Computed values

SCAN predicts that KTiOSe [Pmm2] (-1.5% biaxial strain in the (100) plane) has a magnetic moment of 0.2 μB/atom.
MACE-MPA-0 (machine-learned potential) predicts that SnSi3O8 [Immm] has a lowest Γ-point phonon frequency excluding acoustic modes (imaginary reported as negative) of 26.96 cm^-1.
optB88-vdW predicts that 1T-PdSe2 has a DOS within ~0.2 eV of EF of 0.436 states/eV per atom and an avg. Fermi velocity vF of 5.247 10⁵ m/s.
PBE gives CuNiSeTe [R3m] (at 4 GPa) a DOS within ~0.2 eV of EF of 0.589 states/eV per atom and an avg. Fermi velocity vF of 5.642 10⁵ m/s.
PBE predicts that NbSe2 [I4_1/a] (remark: doubtful: it includes the strain energy of another functional's geometry) has a ΔHf of -0.6 eV/atom.
PBE gives Pb2HfTiO6 [Pmm2] (remark: doubtful) a unit-cell parameter c of 4.288 angstrom.
MACE-MPA-0 (machine-learned potential) gives YV2CoH6 [Amm2] a ΔHf of -0.2 eV/atom.
WC predicts that LiBiO3 [R-3c] (remark: doubtful: it includes the strain energy of another functional's geometry) has a ΔHf of -1.1 eV/atom.
LAK gives TiSi2O6 [C2] a volume per atom of 14 A^3/atom.
GW (G0W0@PBE) predicts that MgCdTe2 [P3m1] (at 8 GPa) has a calculated E_gap of 2.8 eV.
PBE predicts that ReWMo2O12 [I4mm] has a DOS within ~0.4 eV of EF of 0.140 states/eV per atom.
HSE06@PBE predicts that LaYAl2O6 [P4/mmm] has a calculated E_gap of 4.9 eV.